Relaxed structures from a DFT study of interstitial Pd in Zn4SeS3 (P-43m)

They can include metastable forms and reference structures, such as a clean host or a free molecule. Learned potentials proposed many of the starting structures, and made any amorphous part.

A periodic cell (PdS18Se6Zn24, charge +3, net moment 1 μB), relaxed in HSE06:
49
Lattice="-5.4591 -5.4591 5.4591 -5.4591 5.4591 5.4591 -5.4591 0 -10.9182" pbc="T T T"
Zn -6.852 -1.388 -9.515
S -8.153 0.006 -8.19
Zn -6.837 1.352 -6.844
Se -5.409 0.013 -5.458
S -8.171 -2.685 -5.448
Se -10.934 0.012 -5.436
S -8.171 2.747 -5.448
Zn -12.326 -1.354 -4.011
Zn -6.791 -1.341 -4.002
Zn -9.507 1.349 -4.049
Zn -9.624 -3.797 -3.935
S -10.812 2.819 -2.813
S -5.423 -2.672 -2.705
S -8.19 0.006 -2.703
S -2.641 -0.014 -2.67
S -10.989 -2.642 -2.624
S -5.337 2.611 -2.615
S -13.684 0.032 -2.538
Zn -12.178 1.663 -1.505
Zn -6.772 -3.982 -1.381
Zn -9.494 -1.388 -1.376
Zn -4.008 -1.383 -1.361
Zn -9.479 4.106 -1.423
Zn -6.849 1.357 -1.335
S -8.198 -2.738 -0.008
Se -16.237 0.029 -0.007
Pd -13.63 -0.007 0.01
Se -11.024 0.035 0.027
Se -5.441 -0.037 0.012
S -8.21 2.738 -0.039
Zn -9.424 -4.114 1.428
Zn -6.876 -1.382 1.385
Zn -4.032 1.357 1.357
Zn -6.882 4.065 1.372
Zn -9.506 1.495 1.457
Zn -12.115 -1.637 1.551
S -13.576 0.029 2.559
S -5.545 2.611 2.635
S -5.46 -2.673 2.728
S -8.241 -0.013 2.693
Zn -4.23 3.82 3.933
Zn -6.835 -3.965 4.028
Zn -4.094 -1.342 4.027
Zn -9.462 -1.393 4.109
Zn -6.916 1.346 4.054
S -8.134 -2.72 5.518
Se -10.902 -0.005 5.469
S -8.142 2.721 5.49
Zn -9.575 1.477 6.86

A periodic cell (PdS18Se6Zn24, charge +2), relaxed in HSE06 with forces of up to 0.15 eV/Å left:
49
Lattice="-5.4591 -5.4591 5.4591 -5.4591 5.4591 5.4591 -5.4591 0 -10.9182" pbc="T T T"
Zn -6.81 1.265 -6.862
S -8.169 -2.469 -5.453
Se -5.331 0.001 -5.466
S -8.172 2.525 -5.45
Zn -12.268 4.063 -4.081
Zn -9.554 -3.698 -4.031
Zn -12.363 -1.357 -3.969
Zn -6.779 -1.262 -3.997
Zn -9.532 1.267 -4.033
S -10.817 2.788 -2.802
S -5.429 -2.663 -2.718
S -2.637 0.001 -2.655
S -10.987 -2.671 -2.636
S -8.195 -0.001 -2.641
S -5.354 2.627 -2.641
S -13.68 0.028 -2.482
Zn -9.444 4.096 -1.466
Zn -6.794 -4.012 -1.433
Zn -9.535 -1.397 -1.352
Zn -4.012 -1.384 -1.358
Zn -12.245 1.744 -1.412
Zn -6.847 1.38 -1.325
S -8.176 -2.738 -0.019
Se -16.194 0.023 0.007
Pd -13.633 0 0.019
Se -11.066 0.025 0.021
Se -5.442 -0.026 0.01
S -8.196 2.753 -0.017
Zn -4.035 1.379 1.344
Zn -9.403 -4.096 1.43
Zn -12.198 -1.727 1.447
Zn -6.869 -1.384 1.384
Zn -9.544 1.475 1.42
Zn -6.86 4.081 1.392
S -13.584 0.024 2.507
S -5.452 -2.666 2.743
S -8.244 0.001 2.678
S -2.688 0 2.663
S -5.524 2.625 2.661
Zn -4.106 -1.26 4.018
Zn -4.148 3.738 4.036
Zn -6.797 -3.986 4.067
Zn -9.482 -1.376 4.091
Zn -6.937 1.367 4.052
S -8.146 -2.706 5.497
Se -10.905 0.02 5.468
Se -5.552 0.004 5.489
S -8.164 2.72 5.504
Zn -9.556 1.445 6.908

A periodic cell (PdS18Se6Zn24, charge +3, net moment 1 μB), relaxed in DD-RSH-CAM:
49
Lattice="-5.4591 -5.4591 5.4591 -5.4591 5.4591 5.4591 -5.4591 0 -10.9182" pbc="T T T"
Zn -6.85 -1.378 -9.523
S -8.15 0.006 -8.184
Zn -6.844 1.359 -6.834
Se -5.412 0.013 -5.457
S -8.171 -2.709 -5.448
Se -10.931 0.013 -5.437
S -8.171 2.777 -5.447
Zn -9.499 1.357 -4.059
Zn -12.33 -1.34 -4.005
Zn -6.795 -1.348 -4.007
Zn -9.636 -3.786 -3.917
S -10.8 2.834 -2.828
S -5.423 -2.671 -2.705
S -8.193 0.006 -2.71
S -2.63 -0.021 -2.663
S -11.001 -2.627 -2.609
S -5.327 2.597 -2.603
S -13.688 0.038 -2.521
Zn -12.167 1.674 -1.522
Zn -6.774 -3.985 -1.386
Zn -9.495 -1.378 -1.369
Zn -4.003 -1.39 -1.359
Zn -9.475 4.12 -1.43
Zn -6.85 1.348 -1.332
S -8.203 -2.744 -0.011
Se -16.219 0.036 -0.008
Pd -13.63 0.001 0.01
Se -11.042 0.041 0.028
Se -5.441 -0.048 0.012
S -8.218 2.738 -0.05
Zn -9.418 -4.125 1.432
Zn -6.88 -1.389 1.383
Zn -4.03 1.348 1.354
Zn -6.885 4.06 1.364
Zn -9.512 1.496 1.451
Zn -12.103 -1.643 1.564
S -13.573 0.036 2.542
S -5.556 2.597 2.623
S -5.46 -2.671 2.728
S -8.252 -0.019 2.686
Zn -4.241 3.814 3.92
Zn -6.829 -3.964 4.033
Zn -4.09 -1.349 4.032
Zn -6.921 1.336 4.05
Zn -9.459 -1.398 4.116
S -8.126 -2.72 5.528
Se -10.902 -0.005 5.469
S -8.136 2.715 5.493
Zn -9.573 1.474 6.865

A periodic cell (PdS18Se6Zn24, charge +2, net moment 2 μB), relaxed in DD-RSH-CAM:
49
Lattice="-5.4591 -5.4591 5.4591 -5.4591 5.4591 5.4591 -5.4591 0 -10.9182" pbc="T T T"
S -8.184 -0.001 -8.168
Zn -6.88 1.395 -6.838
Se -10.888 -5.431 -5.472
S -8.188 -2.794 -5.461
Se -10.909 0.005 -5.451
Se -5.467 0.004 -5.469
S -8.188 2.83 -5.46
Zn -9.496 1.394 -4.08
Zn -6.829 -1.405 -4.042
Zn -9.681 -3.895 -3.912
S -8.191 -0.001 -2.751
S -10.831 2.83 -2.829
S -5.441 -2.706 -2.723
S -2.688 -0.022 -2.71
S -11.002 -2.63 -2.633
S -13.682 0.029 -2.647
S -5.361 2.62 -2.633
Zn -12.153 1.568 -1.549
Zn -6.811 -4.018 -1.395
Zn -9.484 -1.377 -1.383
Zn -4.034 -1.399 -1.388
Zn -6.867 1.348 -1.361
Zn -9.496 4.107 -1.409
S -8.204 -2.746 -0.012
Pd -13.646 0.001 -0.003
Se -10.945 0.03 0.009
Se -5.458 -0.045 -0.001
S -8.217 2.727 -0.046
Zn -9.469 -4.117 1.396
Zn -6.883 -1.399 1.387
Zn -1.433 -1.377 1.382
Zn -4.048 1.347 1.36
Zn -9.508 1.453 1.433
Zn -6.895 4.059 1.352
Zn -12.116 -1.546 1.559
S -13.611 0.029 2.644
S -5.555 2.619 2.63
S -5.475 -2.706 2.721
S -8.229 -0.022 2.708
Zn -4.26 3.912 3.899
Zn -6.867 -4.007 4.026
Zn -4.088 -1.405 4.041
Zn -9.481 -1.4 4.106
Zn -6.907 1.343 4.061
S -8.158 -2.733 5.502
Se -10.917 -0.007 5.458
S -8.171 2.713 5.47
Zn -6.88 -1.353 6.867
Zn -9.565 1.441 6.853

A periodic cell (PdS18Se6Zn24, charge +1, net moment 1 μB), relaxed in DD-RSH-CAM:
49
Lattice="-5.4591 -5.4591 5.4591 -5.4591 5.4591 5.4591 -5.4591 0 -10.9182" pbc="T T T"
Zn -6.827 1.321 -6.853
Se -5.377 0.007 -5.457
S -8.171 -2.557 -5.448
S -8.172 2.605 -5.447
Zn -9.575 -3.818 -3.999
Zn -12.355 -1.356 -4.006
Zn -6.799 -1.313 -4.015
Zn -9.516 1.319 -4.04
S -10.834 2.796 -2.788
S -5.432 -2.691 -2.719
S -8.181 0.003 -2.673
S -2.668 -0.003 -2.686
S -5.371 2.653 -2.652
S -10.97 -2.661 -2.648
S -13.665 0.033 -2.619
Zn -6.815 -4.033 -1.417
Zn -4.024 -1.393 -1.379
Zn -12.228 1.636 -1.437
Zn -9.45 4.102 -1.431
Zn -9.508 -1.383 -1.35
Zn -6.847 1.382 -1.341
S -8.169 -2.734 -0.002
Se -16.309 0.028 0.005
Pd -13.632 0.001 0.016
Se -10.953 0.029 0.02
Se -5.44 -0.023 0.011
S -8.184 2.747 -0.01
Zn -9.434 -4.084 1.42
Zn -6.857 -1.393 1.4
Zn -9.521 1.446 1.415
Zn -4.035 1.383 1.364
Zn -6.857 4.08 1.385
Zn -12.197 -1.606 1.471
S -13.597 0.032 2.643
S -5.45 -2.692 2.741
S -8.214 -0.002 2.706
S -2.703 0.005 2.697
S -5.51 2.653 2.673
Zn -4.085 -1.312 4.037
Zn -4.148 3.856 4.013
Zn -6.82 -4.015 4.067
Zn -9.484 -1.378 4.094
Zn -6.907 1.375 4.062
S -8.157 -2.712 5.489
Se -10.901 0.018 5.468
Se -5.507 0.006 5.48
S -8.172 2.724 5.483
Zn -6.837 4.075 6.834
Zn -9.528 1.424 6.897

A periodic cell (PdS18Se6Zn24), relaxed in DD-RSH-CAM with forces of up to 0.15 eV/Å left:
49
Lattice="-5.4591 -5.4591 5.4591 -5.4591 5.4591 5.4591 -5.4591 0 -10.9182" pbc="T T T"
Zn -6.845 -1.392 -9.485
Zn -6.866 1.41 -6.845
S -8.277 -2.648 -5.569
S -8.203 2.738 -5.461
Se -5.469 0.007 -5.449
Zn -9.556 -4.057 -4.06
Zn -9.524 1.412 -4.06
Zn -6.871 -1.356 -4.045
S -10.941 -2.73 -2.74
S -8.197 0.019 -2.723
S -2.705 0.041 -2.726
S -10.939 2.7 -2.716
S -5.459 2.733 -2.719
S -5.35 -2.646 -2.636
Zn -9.478 -1.453 -1.454
Zn -6.852 -4.06 -1.359
Zn -12.353 1.387 -1.388
Zn -6.865 1.417 -1.395
Zn -3.976 -1.302 -1.31
Zn -9.589 3.969 -1.316
S -8.194 -2.735 0.005
Se -10.882 -0.059 -0.042
Se -5.475 0.037 0.021
Se -0.008 -0.005 0.002
S -8.19 2.705 0.04
Zn -9.53 -4.054 1.409
Zn -12.335 -1.403 1.415
Zn -6.88 -1.383 1.386
Zn -9.537 1.391 1.432
Zn -4.072 1.446 1.397
Zn -6.871 4.07 1.406
Pd -12.419 1.522 1.504
S -5.473 -2.715 2.693
S -8.193 -0.002 2.738
S -2.728 0.048 2.704
S -5.483 2.737 2.742
S -13.727 -0.106 2.808
Zn -4.135 -1.303 3.971
Zn -6.834 -4.031 4.064
Zn -9.522 -1.397 4.061
Zn -6.885 1.415 4.067
Zn -4.073 4.059 4.062
S -8.186 -2.72 5.453
Se -10.915 -0.01 5.464
Se -5.478 0.03 5.466
S -8.177 2.74 5.5
Zn -6.868 -1.385 6.853
Zn -9.522 1.395 6.862
S -8.201 -0.012 8.191

A periodic cell (PdS18Se6Zn24, charge -1, net moment 1 μB), relaxed in DD-RSH-CAM:
49
Lattice="-5.4591 -5.4591 5.4591 -5.4591 5.4591 5.4591 -5.4591 0 -10.9182" pbc="T T T"
Zn -6.799 -1.36 -9.459
Zn -6.852 1.386 -6.819
Zn -9.539 4.078 -6.824
S -8.334 -2.594 -5.676
S -8.199 2.73 -5.46
Se -10.882 -5.405 -5.412
Se -5.525 -0.054 -5.386
Zn -12.315 -1.383 -4.06
Zn -9.532 1.425 -4.051
Zn -4.093 1.377 -4.053
Zn -9.411 -4.005 -4.009
Zn -6.938 -1.495 -3.981
S -10.959 -2.756 -2.745
S -8.188 0.05 -2.728
S -2.666 0.075 -2.716
S -10.981 2.659 -2.693
S -5.257 -2.597 -2.574
Zn -6.908 -4.022 -1.49
Zn -9.432 -1.502 -1.523
Zn -12.399 1.363 -1.354
Zn -6.873 1.44 -1.391
Zn -3.904 -1.269 -1.277
Zn -9.629 3.898 -1.262
Se -10.843 -0.105 -0.074
S -8.218 -2.762 0.007
Se -5.465 0.054 0.023
S -8.193 2.673 0.095
Zn -6.909 -1.381 1.343
Zn -12.348 -1.381 1.421
Pd -12.297 1.404 1.389
Zn -4.081 1.489 1.389
Zn -6.869 4.089 1.398
Zn -9.57 1.379 1.473
S -5.502 -2.699 2.65
S -10.922 -2.724 2.728
S -8.185 -0.017 2.747
S -2.727 0.095 2.669
S -5.484 2.765 2.757
S -13.775 -0.214 2.867
Zn -4.162 -1.261 3.889
Zn -6.801 -4.008 4.084
Zn -9.547 -1.383 4.061
Zn -6.9 1.432 4.069
S -8.186 -2.69 5.443
Se -10.957 0.027 5.427
Se -5.487 0.044 5.45
S -8.134 2.762 5.548
Zn -9.538 1.397 6.841
S -8.23 -0.024 8.172

A periodic cell (PdS18Se6Zn24, charge -2), relaxed in DD-RSH-CAM with forces of up to 0.10 eV/Å left:
49
Lattice="-5.4591 -5.4591 5.4591 -5.4591 5.4591 5.4591 -5.4591 0 -10.9182" pbc="T T T"
Zn -6.886 1.323 -6.918
Zn -9.495 -1.411 -6.843
S -8.028 -2.643 -5.579
Se -5.383 0.021 -5.515
S -8.21 2.65 -5.536
Se -10.936 -5.414 -5.38
Zn -9.503 1.415 -4.061
Zn -12.294 4.046 -4.075
Zn -6.784 -1.364 -4.046
Zn -3.999 1.326 -4.013
Zn -9.056 -3.282 -3.397
S -8.108 0.106 -2.753
S -11.2 -2.635 -2.739
S -2.688 -0.067 -2.696
S -10.937 2.678 -2.74
S -5.38 2.674 -2.736
Zn -7.251 -3.709 -1.695
Zn -9.216 -1.622 -1.507
Zn -4.029 -1.435 -1.376
Zn -12.261 1.261 -1.439
Zn -6.834 1.468 -1.385
Zn -9.497 3.958 -1.415
Se -10.75 -0.142 -0.116
Se -5.46 -0.02 0.001
S -8.177 2.686 0.063
S -8.097 -2.701 0.297
Pd -13.88 0.435 0.493
Zn -12.208 -1.544 1.283
Zn -6.806 4.098 1.34
Zn -9.526 1.314 1.382
Zn -4.059 1.407 1.373
Zn -6.782 -1.34 1.562
S -2.772 -0.038 2.674
S -10.819 2.736 2.693
S -5.444 2.746 2.702
S -5.427 -2.754 2.804
S -13.473 -0.32 2.791
S -8.176 0.036 2.806
Zn -6.853 -4.103 4.095
Zn -9.614 -1.324 4.073
Zn -6.83 1.452 4.073
Zn -4.114 4.104 4.104
Se -11.06 0.127 5.335
S -8.267 -2.724 5.379
Se -5.46 -0.004 5.455
S -8.193 2.701 5.494
Zn -6.994 -1.371 6.77
Zn -9.622 1.367 6.804
S -8.278 0.008 8.128

A periodic cell (PdS18Se6Zn24, charge +4), relaxed in DD-RSH-CAM:
49
Lattice="-5.4591 -5.4591 5.4591 -5.4591 5.4591 5.4591 -5.4591 0 -10.9182" pbc="T T T"
S -8.167 0.011 -8.14
Zn -6.866 1.416 -6.828
Se -5.469 0.018 -5.459
S -8.175 -2.92 -5.447
Se -10.884 0.02 -5.433
S -8.175 2.984 -5.445
Zn -9.484 1.412 -4.06
Zn -6.786 -1.4 -3.995
Zn -12.317 -1.333 -4.028
Zn -9.722 -3.834 -3.845
S -10.794 2.875 -2.852
S -5.41 -2.68 -2.691
S -8.184 0.01 -2.75
S -2.636 -0.03 -2.678
S -11.017 -2.583 -2.582
S -5.309 2.581 -2.585
S -13.705 0.044 -2.512
Zn -12.094 1.613 -1.604
Zn -6.759 -3.96 -1.356
Zn -9.461 -1.365 -1.376
Zn -3.998 -1.383 -1.358
Zn -9.5 4.126 -1.404
Zn -6.847 1.335 -1.337
S -8.23 2.732 -0.069
S -8.221 -2.751 -0.007
Se -5.443 -0.057 0.013
Pd -13.635 0.027 0.012
Se -16.25 0.051 -0.005
Se -11.018 0.061 0.029
Zn -9.436 -4.142 1.429
Zn -6.893 -1.385 1.379
Zn -1.435 -1.366 1.41
Zn -4.036 1.336 1.357
Zn -6.903 4.049 1.35
Zn -9.477 1.511 1.477
Zn -12.022 -1.583 1.624
S -13.568 0.045 2.53
S -5.578 2.582 2.602
S -5.479 -2.681 2.712
S -8.249 -0.028 2.699
Zn -4.327 3.866 3.866
Zn -6.865 -3.952 4.008
Zn -4.113 -1.394 4.017
Zn -9.445 -1.41 4.128
Zn -6.909 1.323 4.053
S -8.119 -2.727 5.544
Se -10.905 -0.021 5.466
S -8.126 2.712 5.489
Zn -9.595 1.5 6.828

A periodic cell (PdS18Se6Zn24, charge -4), relaxed in DD-RSH-CAM:
49
Lattice="-5.4591 -5.4591 5.4591 -5.4591 5.4591 5.4591 -5.4591 0 -10.9182" pbc="T T T"
Zn -6.805 -1.333 -9.564
Zn -6.955 1.365 -6.909
S -8.284 -2.743 -5.757
Se -5.51 -0.008 -5.467
S -8.189 2.751 -5.521
Se -10.809 -5.387 -5.395
Zn -7.108 -1.38 -4.234
Zn -9.658 1.524 -4.202
Zn -4.158 1.395 -3.967
Zn -8.923 -3.383 -3.491
S -11.204 -2.765 -2.867
S -8.272 0.375 -2.827
S -2.767 0.152 -2.665
S -10.957 2.773 -2.739
Pd -7.421 -2.078 -1.983
Zn -9.69 -1.434 -1.634
Zn -12.334 1.384 -1.511
Zn -14.97 -1.326 -1.391
Zn -6.839 1.42 -1.361
Zn -9.536 3.989 -1.372
Se -5.426 -0.148 -0.158
Se -10.967 -0.051 -0.081
S -8.215 2.685 0.002
S -8.236 -2.805 0.202
Zn -4.01 1.268 1.192
Zn -12.353 -1.449 1.378
Zn -6.847 -1.406 1.362
Zn -9.481 1.268 1.359
Zn -7.128 3.612 1.903
S -5.51 -2.731 2.724
S -13.699 -0.147 2.716
S -8.19 -0.11 2.731
S -2.75 -0.039 2.671
S -5.068 2.64 2.674
S -10.958 -2.671 2.759
S -10.729 2.515 2.805
Zn -7.08 1.757 3.725
Zn -8.912 3.537 3.719
Zn -4.178 -1.325 3.971
Zn -6.79 -4.097 4.093
Zn -9.578 -1.352 4.1
Zn -12.306 1.12 4.143
Se -5.595 0.125 5.304
S -8.195 -2.736 5.352
Se -11.047 -0.221 5.664
S -8.192 2.65 5.759
Zn -6.946 -1.338 6.707
Zn -9.66 1.328 6.892
S -8.199 -0.009 8.137

A periodic cell (PdS18Se6Zn24, charge -3, net moment 1 μB), relaxed in DD-RSH-CAM:
49
Lattice="-5.4591 -5.4591 5.4591 -5.4591 5.4591 5.4591 -5.4591 0 -10.9182" pbc="T T T"
Se -5.537 0.015 -10.811
Zn -6.934 1.283 -6.957
Zn -9.496 -1.396 -6.794
Se -5.338 0.061 -5.576
S -8.059 -2.576 -5.49
S -8.26 2.518 -5.514
Zn -6.746 -1.271 -4.107
Zn -12.313 3.977 -4.051
Zn -9.57 1.344 -4.001
Zn -9.196 -3.216 -3.365
S -11.332 -2.615 -2.762
S -2.73 -0.1 -2.722
S -8.047 0.127 -2.746
S -11.026 2.584 -2.661
Zn -7.295 -3.77 -1.744
Zn -8.974 -1.674 -1.442
Zn -4.089 -1.456 -1.409
Zn -6.803 1.524 -1.407
Zn -9.533 3.907 -1.438
Zn -14.847 -1.235 -1.251
Zn -12.365 1.036 -1.348
Se -10.566 -0.247 -0.187
Se -5.483 -0.015 -0.007
S -8.167 2.695 0.059
S -7.932 -2.809 0.377
Pd -13.941 0.521 0.528
Zn -12.306 -1.433 1.088
Zn -9.517 1.286 1.344
Zn -6.784 4.088 1.347
Zn -4.089 1.417 1.386
Zn -9.476 -4.096 1.451
Zn -6.741 -1.335 1.615
S -10.901 -2.719 2.627
S -2.814 -0.083 2.642
S -10.868 2.711 2.634
S -5.397 2.804 2.736
S -5.404 -2.779 2.846
S -13.522 -0.346 2.78
S -8.16 0.052 2.807
Zn -9.643 -1.332 4.008
Zn -6.813 1.499 4.048
Zn -6.871 -4.164 4.073
S -8.341 -2.79 5.282
Se -11.085 0.103 5.285
Se -5.517 -0.007 5.443
S -8.23 2.711 5.452
Zn -7.068 -1.435 6.649
Zn -9.673 1.379 6.744
S -8.316 -0.019 7.954

A periodic cell (PdS18Se6Zn24, charge +2), relaxed in DD-RSH-CAM:
49
Lattice="-5.4591 -5.4591 5.4591 -5.4591 5.4591 5.4591 -5.4591 0 -10.9182" pbc="T T T"
Zn -6.807 1.262 -6.863
S -8.169 -2.457 -5.45
Se -5.324 0.004 -5.465
S -8.171 2.517 -5.449
Zn -12.264 4.064 -4.088
Zn -9.558 -3.693 -4.028
Zn -12.368 -1.351 -3.954
Zn -6.774 -1.256 -3.993
Zn -9.535 1.262 -4.034
S -10.814 2.788 -2.805
S -5.427 -2.662 -2.72
S -10.987 -2.67 -2.632
S -8.2 -0.001 -2.638
S -2.626 -0.009 -2.643
S -5.353 2.624 -2.638
S -13.691 0.038 -2.469
Zn -9.437 4.107 -1.481
Zn -6.791 -4.011 -1.434
Zn -4.009 -1.393 -1.357
Zn -12.244 1.755 -1.416
Zn -9.54 -1.393 -1.343
Zn -6.846 1.375 -1.323
S -8.185 -2.746 -0.019
Se -16.193 0.031 0
Pd -13.632 0.002 0.015
Se -11.069 0.036 0.027
Se -5.441 -0.035 0.012
S -8.2 2.756 -0.031
Zn -4.037 1.377 1.345
Zn -9.395 -4.103 1.443
Zn -12.193 -1.731 1.447
Zn -6.875 -1.393 1.381
Zn -9.544 1.479 1.413
Zn -6.865 4.075 1.386
S -13.572 0.036 2.49
S -5.456 -2.662 2.743
S -8.255 -0.008 2.668
S -2.684 0 2.66
S -5.529 2.625 2.66
Zn -4.108 -1.257 4.015
Zn -6.944 1.357 4.04
Zn -4.151 3.731 4.036
Zn -6.796 -3.981 4.072
Zn -9.479 -1.383 4.094
S -8.144 -2.701 5.51
Se -10.902 0.015 5.469
Se -5.559 0.001 5.488
S -8.156 2.713 5.502
Zn -9.556 1.449 6.912

A periodic cell (PdS18Se6Zn24), relaxed in HSE06:
49
Lattice="-5.4591 -5.4591 5.4591 -5.4591 5.4591 5.4591 -5.4591 0 -10.9182" pbc="T T T"
Zn -6.779 1.308 -6.954
Zn -9.517 -1.396 -6.847
Zn -9.527 4.024 -6.844
S -8.109 2.63 -5.573
Se -5.44 -0.025 -5.453
S -8.207 -2.727 -5.44
Zn -6.857 -1.408 -4.056
Zn -9.503 -4.069 -4.041
Zn -12.319 -1.393 -4.049
Zn -9.507 1.351 -4.047
Pd -9.392 3.949 -3.951
S -10.903 -2.725 -2.746
S -5.428 -2.697 -2.723
S -8.175 -0.019 -2.712
S -2.726 0.009 -2.746
S -5.435 2.712 -2.712
S -11.032 2.643 -2.649
Zn -9.523 -1.404 -1.391
Zn -4.03 -1.38 -1.388
Zn -6.858 1.4 -1.4
Zn -9.495 4.032 -1.356
Zn -6.774 -3.962 -1.314
Zn -12.405 1.316 -1.313
S -8.185 -2.692 0.033
Se -10.914 -0.02 0.029
Se -5.452 0.001 -0.008
S -8.169 2.711 0.021
Zn -9.514 -4.061 1.389
Zn -12.275 -1.429 1.425
Zn -6.848 -1.365 1.414
Zn -9.518 1.398 1.414
Zn -4.062 1.396 1.401
Zn -6.848 4.055 1.411
S -5.448 -2.709 2.721
S -8.195 0.003 2.745
S -2.737 -0.029 2.702
S -5.465 2.713 2.735
S -13.561 0.113 2.826
Zn -6.908 -3.988 4.006
Zn -9.518 -1.391 4.071
Zn -6.859 1.395 4.066
Se -5.518 -5.405 5.409
S -8.197 -2.715 5.473
Se -10.901 0.001 5.486
Se -5.464 0 5.463
S -8.189 2.713 5.458
Zn -9.504 1.399 6.881
Zn -6.856 4.027 6.858
S -8.213 -0.029 8.205

A periodic cell (PdS18Se6Zn24), relaxed in DD-RSH-CAM:
49
Lattice="-5.4591 -5.4591 5.4591 -5.4591 5.4591 5.4591 -5.4591 0 -10.9182" pbc="T T T"
Zn -6.78 1.308 -6.952
Zn -9.516 -1.395 -6.844
Zn -9.527 4.022 -6.841
S -8.106 2.627 -5.564
Se -5.44 -0.026 -5.453
S -8.207 -2.727 -5.438
Zn -6.858 -1.407 -4.055
Zn -12.312 4.026 -4.06
Zn -9.502 -4.072 -4.04
Zn -12.318 -1.394 -4.048
Zn -9.51 1.357 -4.048
Pd -9.41 3.966 -3.967
S -10.901 -2.726 -2.746
S -5.427 -2.695 -2.723
S -8.177 -0.017 -2.713
S -2.724 0.009 -2.747
S -5.437 2.713 -2.714
S -11.024 2.639 -2.644
Zn -9.523 -1.404 -1.392
Zn -4.027 -1.38 -1.388
Zn -6.857 1.399 -1.401
Zn -9.495 4.032 -1.362
Zn -6.773 -3.963 -1.314
Zn -12.403 1.315 -1.312
S -8.185 -2.692 0.033
Se -10.913 -0.021 0.031
Se -5.449 0 -0.006
S -8.169 2.711 0.019
Zn -9.516 -4.061 1.388
Zn -12.283 -1.428 1.424
Zn -6.847 -1.364 1.414
Zn -9.519 1.399 1.414
Zn -4.06 1.397 1.403
Zn -6.848 4.054 1.41
S -5.445 -2.708 2.721
S -8.195 0.003 2.745
S -2.737 -0.032 2.701
S -5.465 2.713 2.736
S -13.557 0.104 2.829
Zn -6.909 -3.986 4.004
Zn -9.52 -1.392 4.07
Zn -6.86 1.395 4.066
Se -5.52 -5.402 5.406
S -8.197 -2.714 5.473
Se -10.9 0.001 5.488
Se -5.465 0 5.463
S -8.188 2.714 5.46
Zn -9.502 1.397 6.882
S -8.213 -0.031 8.207

A periodic cell (PdS18Se6Zn24, charge +1, atomic moments summing to 0.9 μB), relaxed in r2SCAN with forces of up to 0.10 eV/Å left:
49
Lattice="-5.4591 -5.4591 5.4591 -5.4591 5.4591 5.4591 -5.4591 0 -10.9182" pbc="T T T"
Zn -6.867 1.404 -6.919
S -8.119 -2.698 -5.496
Se -5.474 -0.007 -5.474
S -8.151 2.749 -5.507
Zn -9.497 1.408 -4.171
Zn -9.498 -4.013 -4.111
Zn -6.912 -1.309 -3.861
S -10.905 2.755 -2.905
S -10.894 -2.722 -2.743
S -2.752 0.014 -2.708
S -8.257 0.075 -2.693
S -5.497 2.736 -2.734
S -5.479 -2.711 -2.575
Zn -12.364 1.357 -1.639
Zn -9.48 4.15 -1.609
Zn -9.531 -1.391 -1.395
Zn -6.895 1.44 -1.376
Zn -6.892 -4.061 -1.309
Zn -4.059 -1.337 -1.331
S -8.24 -2.722 0.027
Se -10.929 0.052 -0.02
Se -5.501 0.054 0.018
Pd -10.93 2.744 -0.005
S -8.27 2.747 0.01
Zn -1.42 -1.345 1.315
Zn -9.535 -4.062 1.434
Zn -12.314 -1.387 1.38
Zn -6.856 -1.403 1.39
Zn -4.081 1.42 1.403
Zn -6.91 4.07 1.43
Zn -9.483 1.341 1.608
S -5.446 -2.728 2.701
S -2.723 0.011 2.687
S -13.604 0.074 2.668
S -5.492 2.734 2.725
S -8.158 -0.045 2.795
Zn -6.852 -4.033 4.038
Zn -4.03 -1.389 4.006
Zn -4.082 4.053 4.041
Zn -9.545 -1.427 4.077
Zn -6.837 1.406 4.087
Se -5.437 -5.425 5.423
S -8.202 -2.745 5.449
Se -5.438 -0.035 5.432
S -8.192 2.739 5.443
Se -10.951 -0.04 5.472
Zn -6.848 -1.436 6.822
Zn -9.541 1.407 6.814
S -8.225 -0.047 8.11
